First-principles data

Li2PbSnS2Se2 in #3 (P2 ordering, 44% unlike pairs) was studied in PBEsol, where its hole conductivity effective mass (directional harmonic mean) equals 0.578 m_e and its ΔE vs. C2 order equals 3.798 meV atom⁻¹.